Cd₂Sn₂AsP₃ (C2) | PBEsol | energy of mixing from CdSnP2 and CdSnAs2 in the I-42d structure 2.430 meV/atom